DFT results

compound & case & functional & remark & result \\
\hline
non-crystalline In-Ga oxide of metal composition In:Ga = 3:1 & In atom (neighbours O at 2.05, 2.11, 2.11, 2.12 and 2.47 Å; nearest metal Ga at 3.35 Å; 2.91 Å from the defect) at interstitial H (charge +1; as a hydroxyl; nearest metals Ga at 2.4 Å, In at 2.6 Å, In at 2.7 Å, In at 2.9 Å and In at 3.1 Å) & HSE06 ΔSCF on r2SCAN geometries & not checked against measurements; a learned potential made the glass; without the cell's charged background, about 0.2 eV higher per unit of positive charge & core-level In 3d binding-energy shift (relative to its element's mean in the defect-free film) 0.19 eV \\
symmetrically dimerized bare diamond(100)(2×1) surface & surface C atom (bonded to 3 C, and to C of the adsorbate; 0.1 Å above the adsorbate-free surface's top heavy atom) beside reacted SiMe3Cl (split into C2H6ClSi (on C) and CH3 (on C)), adsorbed at a surface density of 0.99 × 10¹⁴ per cm² & r2SCAN on r2SCAN+rVV10 geometries & other products may be lower & Bader charge of C (ground state) 0.03 e; Bader charge of C (with the core hole, counting its charge) -0.92 e \\
pristine CoO(100) surface & reaction Co* + 2 CH3COOH(g) → Co vacancy holding 2 H + Co(CH3COO)2(g) at a top Co atom (originally bonded to 5 O), 1.42 nm² surface cell & r2SCAN+rVV10 & this method missed its lab check on which materials etch; a structure isn't fully relaxed; another spin state is close in energy & overall reaction energy per atom removed 0.35 eV \\
dissociation of SiBr$_2$CH$_3$* into SiBrCH$_3$* and Br* on Si-terminated hexagonal MoSi$_2$(10$\bar{1}$1) & - & harmonic transition-state theory on RPBE//rev-vdW-DF2 & no saddle, as the path falls straight to the products & log10 of the forward rate constant in s⁻¹ (200 °C) 8.7; log10 of the forward rate constant in s⁻¹ (300 °C) 9.3; log10 of the forward rate constant in s⁻¹ (400 °C) 9.7 \\